{"formula": "Hg2Mo2O7", "sg": "#13", "case": "cadmium substitutional on mercury, substitution level 1/8", "xc": "PBEsol", "energy of substitution [eV]": -0.6}
{"formula": "Sr5Ge3", "sg": "#140", "case": "gallium substitutional on germanium (8-fold site), substitution level 1/12", "xc": "rVV10", "remark": "doubtful: it includes the strain energy of another functional's geometry", "energy of substitution [eV]": 0.8}
{"formula": "W3MoSe8", "sg": "P-6m2", "case": "S substituting for Se (site 4 of 4), 1 in 24", "xc": "r²SCAN+D3(BJ)", "energy of substitution [eV]": -0.5}
{"formula": "Ta2Nb4As3P3", "sg": "#8", "case": "tungsten substitutional on niobium (site 1 of 4), substitution level 1/12", "xc": "PBEsol", "energy of substitution [eV]": 1.3}